Computed values

We ran RPBE//rev-vdW-DF2 on the dissociation of adsorbed CH3NH2 into adsorbed CH3NH and H on Ru(10-15) (remark: not checked against measurements) and found that its ΔE_r (each adsorbed species calculated separately) is -0.49 eV.
We ran rev-vdW-DF2//r2SCAN+rVV10 on the reaction [C5HF6O2]* + HfCl4 → Cl* + [C5HF6O2]HfCl3* at a full inhibitor layer of hexafluoroacetylacetone (enol) (bound by Hhfac → C5HO2F6* + ½ H2; 2.7 per nm²) on pristine Cu(111) (supercell area of 1.48 nm²) (remark: not checked against measurements; a product has no bond to the surface, and might desorb) and found that its energy change of reaction from isolated reactants to adsorbed products is -1.42 eV.
We ran RPBE//rev-vdW-DF2 on SiClI2(a) → SiClI(a) + I(a) on the Si-terminated (111) face of TiSi2, Strukturbericht C54 (remark: not checked against measurements) and found that its ΔE_r (each adsorbed species calculated separately) is -0.20 eV.
When the reaction H2* + Br* → HBr* + H* on Al-terminated γ-TiAl(110) is calculated with r2SCAN+rVV10//rev-vdW-DF2 (remark: not checked against measurements; the slab's lower magnetic state isn't used), the ΔE_r (each adsorbed species calculated separately) is 0.60 eV.